Computed values

## CsAgCuTaTe4 (Ama2)
r2SCAN results
V/N: 35 Å3/atom